Calculations on the (100) Ti3WB4 surface (#6) (TiB termination above B) with r²SCAN yield an electron work function of 3.80 eV. Calculations on a N substitutional on S in Nb2S9 (#2) (2i, frac. coords. 0.01 0.58 0.79, growth conditions minimizing the defect's E_form) with r²SCAN+rVV10 with HSE06 band edges yield a ΔH_f (E_F = E_VBM + E_g/2) of 2.41 eV. With r²SCAN, we obtain for the (111) Ti2Co6B surface (#225) (TiCo3 termination above B) a perpendicular relaxation of the outermost titanium atoms away from the slab's central plane of -0.05 angstrom and a perpendicular relaxation of the outermost cobalt atoms away from the slab's central plane of 0.01 angstrom. Calculations on a Si monovacancy in α-spodumene (LiAlSi2O6) with HSE06 (remark: further charges may be stable) yield a (2+/3+) level relative to the valence band maximum of 0.70 eV, a (2+/3+) level's depth below the conduction band minimum of 6.84 eV, a (+/2+) level relative to the valence band maximum of 1.69 eV, a (+/2+) level's depth below the conduction band minimum of 5.85 eV, a (0/+) level relative to the valence band maximum of 2.28 eV and a (0/+) level's depth below the conduction band minimum of 5.26 eV. Calculations on an Y monovacancy in Y3Cu3Sb4 (#220) (under the most favorable growth conditions for the defect) with r²SCAN with HSE06 band edges yield a ΔH_f (E_F = E_VBM + E_g/2) of 1.46 eV. Calculations on Mg on Cu's site in Cu2Al2Te3Se (C2) (in the growth that favours it most) with r²SCAN+rVV10 with HSE06 band edges yield a ΔH_f (E_F = E_VBM + E_g/2) of 1.26 eV. With HSE06, we obtain for the Sn–Zn complex (Sn_In–Zn_In) in zinc-blende InP a binding energy of the complex (Fermi energy at the valence band edge, energy cost of separating the pair) of 0.30 eV, a binding energy of the complex (Fermi energy at mid-gap, energy cost of separating the pair) of 0.30 eV, a binding energy of the complex (Fermi energy at the conduction band edge, energy cost of separating the pair) of 0.30 eV and a binding energy of the complex (neutral defects, energy cost of separating the pair) of 1.65 eV. With HSE06, we obtain for the (110) Na3POS3 surface (#36) (NaS termination above NaS and PO, from the bulk band edges) an electron affinity of 2.04 eV.